Simulation summary

The Si_Hf–C_O complex in monoclinic hafnia in P2_1/c (O site, CN = 4 (Hf), d_avg = 2.20 Å, M = 1 μB (q = -1), 0 μB (q = -2)) was studied in hybrid DFT (HSE06) (remark: one charge is never the lowest (negative U); the host also self-traps holes; from an extrapolated curve; such barriers missed their lab check, and real ones can be far lower), where its classical capture barrier from the configuration-coordinate curves (hole capture at charge -2) equals 1.38 eV.